Simulation summary

Task: estimate the r2SCAN meta-GGA result for Mn₃Cu (space group Cmcm, #63).
Answer: shear elastic modulus 52 GPa and modulus of elasticity 132 GPa

Task: estimate the DFT-LDA result for Ti₃RhC₂ (space group P6₃/mmc, #194).
Answer: shear elastic modulus 104 GPa and modulus of elasticity 272 GPa